DFT results

## InGaZnO4 (amorphous), O atom (of a hydroxyl; neighbours In at 2.15 Å (which has 6 O), In at 2.25 Å (6 O), In at 2.51 Å (6 O); H at 0.991 Å; 0.99 Å from the defect) at interstitial H (charge +1; as a hydroxyl; nearest metals In at 2.5 Å, In at 2.7 Å, Ga at 2.7 Å, Ga at 2.9 Å and In at 3.1 Å)
LAK on r2SCAN geometries results
remark: such values missed their lab check; a learned potential made the glass
C_Q (e²qQ/h) of ¹⁷O: -5.05 MHz
asymmetry η_Q of the quadrupole coupling tensor: 0.48